DFT results

We ran HSE06 hybrid DFT on Fr2Ag4Cu2Te3S (Cm) (remark: doubtful: it relaxed to a cell whose proportions differ from the given one's by over 8%) and found that its mixing energy relative to FrAg₂CuTe₂ and FrAg₂CuS₂ in the C2/m structure is 5.048 meV per atom.

When Ag₄Cu₂Fr₂S₃Te (Cm) is calculated with LAK (remark: doubtful: it includes the strain energy of another functional's geometry), the mixing energy relative to FrAg₂CuTe₂ and FrAg₂CuS₂ in the C2/m structure is 5.813 meV per atom.